DFT results

We ran PBEsol on HSE06 geometries on a complex of substitutional carbon on the aluminum site and substitutional lanthanum on the aluminum site in corundum (aluminum(III) oxide) (charge +2, spin 1/2, about C1 symmetry, nucleus: Al with 6 O at 1.84 to 1.97 Å, 3.75 Å from the atom with the most spin) (remark: the isotropic part lacks core polarization) and found that its isotropic hyperfine parameter a for ²⁷Al is 13.6 MHz and its axial part b of the aluminum-27 hyperfine interaction (A∥ = A$_{iso}$ + 2b) is 4.35 MHz.

We ran r2SCAN on HSE06 geometries on a complex of substitutional germanium on the aluminum site and substitutional oxygen on the nitrogen site in aluminium nitride (AlN) (charge -1, spin 1/2, about C1 symmetry, nucleus: Al with 1 O at 1.84 Å and 3 N at 1.90 to 1.96 Å, 2.77 Å from the atom with the most spin) (remark: this charge is never the stable one; the isotropic part lacks core polarization) and found that its isotropic hyperfine parameter a for ²⁷Al is 72.7 MHz and its axial part b of the aluminum-27 hyperfine interaction (A∥ = A$_{iso}$ + 2b) is 10.8 MHz.